LaMnN<sub>2</sub> (space group C2) / HSE / calculated band gap 0.78 eV
B-Nb2O5 (space group C2/c), Ti on Nb's site / r²SCAN with HSE06 band edges / transition level above valence band (+3/+2) 0.92 eV
GeO<sub>2</sub> (space group Ama2), at T = 300 K / r²SCAN / median speed (heat carriers along the best direction) 2.5 km/s
TlAgTcBr<sub>6</sub> (space group P312) / r²SCAN with spin–orbit coupling / orbital moments (spins along [0 0.11 1], Tc) 0.033 μB / orbital moments (spins along [0 0.11 1], Br) 0.003 μB / orbital moments (spins along [0 1 −0.12], Tc) 0.034 μB / orbital moments (spins along [0 1 −0.12], Br) 0.003 μB
FeTa<sub>2</sub>Se<sub>4</sub> (space group C2/m) / r²SCAN / Curie Weiss temperature -152 K
Pt(NO3)2 (space group P21/c), at 300 K / r²SCAN+rVV10 / median lifetime (heat carriers along the best direction) 11 ps
Fe<sub>5</sub>Pt<sub>6</sub>Ga (space group Immm) / r²SCAN with spin–orbit coupling / magnetic anisotropy constant 0.33 MJ/m³ / magnetic anisotropy energy 0.070 meV per magnetic atom / magnetic anisotropy field 0.66 T / magnetic hardness parameter 0.51 / bound on the energy product 314 kJ/m³
Zr2MnPd (space group P4/mmm) / r²SCAN / magnon bandwidth 356 meV / spin wave stiffness 1440 meV Å² / exchange stiffness 14 pJ/m
L10 PtHg / r²SCAN0 / formation energy -0.14 eV/atom
CdSiP<sub>2</sub> chalcopyrite, V<sub>Cd</sub> center, at the chemical potential limit most favorable to the defect / r²SCAN with HSE06 band edges / formation energy with Fermi level in mid gap 1.67 eV
Mg3Au (space group P63/mmc) / r²SCAN / field gradient Vzz (Au) -6.51 ×10²¹ V/m² / field gradient's asymmetry (Au) 0.00 / quadrupole coupling size (Au) 86.2 MHz / highest NQR line (Au) 43.1 MHz
Ba<sub>3</sub>MoO<sub>6</sub> (space group P2<sub>1</sub>/c), p-type conduction / HSE06 with spin–orbit coupling (remark: The holes are so heavy that they may hop rather than move in bands, which the calculation assumes) / highest power factor over relaxation time (900 K) 16 ×10¹⁰ W/(m K² s)
MnCr3Te8 (space group R-3m) / r²SCAN with spin–orbit coupling / orbital moments (spins along [−0.02 0.02 1], Mn) 0.062 μB / orbital moments (spins along [−0.02 0.02 1], Cr) 0.007 μB / orbital moments (spins along [1 −1 0.01], Mn) 0.065 μB / orbital moments (spins along [1 −1 0.01], Cr) 0.013 μB
Na<sub>2</sub>AuZn<sub>3</sub> (space group R-3m), Au-197 Mossbauer data / r²SCAN / quadrupole splitting (Au) -1.29 mm/s / field gradient Vzz (Au) -12.2 ×10²¹ V/m² / field gradient's asymmetry (Au) 0.00
Mg<sub>8</sub>IrAg<sub>2</sub> (space group C2/m), Ir-193 Mossbauer data / r²SCAN / quadrupole splitting (Ir) -1.06 mm/s / field gradient Vzz (Ir) -6.74 ×10²¹ V/m² / field gradient's asymmetry (Ir) 0.31
La<sub>6</sub>AuAl<sub>2</sub> (space group P-62m) / r²SCAN / field gradient Vzz (Au) 30.1 ×10²¹ V/m² / field gradient's asymmetry (Au) 0.03 / quadrupole coupling size (Au) 399 MHz / highest NQR line (Au) 199 MHz
MgPdAuZn (space group Pmmm) / r²SCAN / field gradient Vzz (Au) 13.6 ×10²¹ V/m² / field gradient's asymmetry (Au) 0.33 / quadrupole coupling size (Au) 180 MHz / highest NQR line (Au) 91.5 MHz
Pb2MgIrO6 (space group P21/c) / r²SCAN / field gradient's asymmetry (Pb) 0.05
EuPtAl<sub>2</sub>Ge (space group I4mm) / r²SCAN / field gradient Vzz (Ge) -0.54 ×10²¹ V/m² / field gradient's asymmetry (Ge) 0.21
double perovskite Ba2MgUO6, n-type carriers / r²SCAN with spin–orbit coupling (remark: The undoped crystal's own electrons and holes change the coefficient by 10 μV/K or more up to 10¹⁸ per cm³ at 900 K, and the second set's often at heavier doping and lower temperature too. Those values hang on the gap, and on giving electrons and holes the same relaxation time. r2SCAN usually makes a gap too narrow. HSE06 gives these bands a gap of 3.63 eV; The electrons are so heavy that they may hop rather than move in bands, which the calculation assumes) / Seebeck coefficient at 300 K (doping 1e+21 per cm³) -217 μV/K
Sc<sub>4</sub>RuAg (space group P4/mmm) / r²SCAN / magnetisation 0.23 T / spin polarisation at Fermi level 35 %
YMgFe (space group Cmcm) / r²SCAN with spin–orbit coupling / magnetic anisotropy constant 0.21 MJ/m³ / magnetic anisotropy energy 0.088 meV per magnetic atom
junction between InSb<sub>0.3125</sub>P<sub>0.6875</sub> and Ga<sub>0.3125</sub>In<sub>0.6875</sub>As (substrate: InAs(001)) / HSE06 with spin–orbit coupling / electron barrier from the first layer into the second -0.424 eV / calculated first layer's gap 0.602 eV
CuNiS2 (space group P-4m2) / r²SCAN with spin–orbit coupling / magnetic anisotropy constant -0.046 MJ/m³ / magnetic anisotropy energy -0.019 meV per magnetic atom
La<sub>2</sub>Sc<sub>2</sub>Si<sub>2</sub>N (space group I4/mmm) / r²SCAN / resistivity times mean free path along worst axis 194 ×10⁻¹⁶ Ω m²
Na<sub>2</sub>HgMnI<sub>6</sub> (space group R3) / r²SCAN+U+rVV10 / field gradient Vzz (Hg) 0.47 ×10²¹ V/m² / field gradient's asymmetry (Hg) 0.01 / quadrupole coupling size (Hg) 4.39 MHz / highest NQR line (Hg) 2.20 MHz
SrMg<sub>2</sub>Au<sub>2</sub>Zn<sub>2</sub> (space group R-3m), Au-197 Mossbauer data / r²SCAN / quadrupole splitting (Au) 2.54 mm/s / field gradient Vzz (Au) 24.0 ×10²¹ V/m² / field gradient's asymmetry (Au) 0.00
monoclinic ZrO<sub>2</sub>, O<sub>i</sub>–H<sub>i</sub> / r²SCAN / binding energy (positive if they attract) (H_i(+1) + O_i(+2) → H_i–O_i(+3)) -0.21 eV
Ti<sub>2</sub>AlN(0001) on a gallium arsenate (01-12) substrate / r²SCAN+rVV10 / interface dipole 0.01 eV
Pb2BiSbO8 (space group Cmmm) / r²SCAN shifted to the HSE06 gap / direct absorption at 589 nm 30 per μm
Na<sub>14</sub>Cd<sub>2</sub>O<sub>9</sub> (space group P-3), Li<sub>Cd</sub> center, at the chemical potential limit most favorable to the defect / r²SCAN with HSE06 band edges (remark: further charges may be stable) / formation energy with Fermi level in mid gap 0.72 eV
La2NiCoO6 (space group P21/c) / r²SCAN / Curie temperature 263 K / mean field temperature 411 K / Curie Weiss temperature 391 K / magnon bandwidth 325 meV / spin wave stiffness 219 meV Å² / exchange stiffness 2.3 pJ/m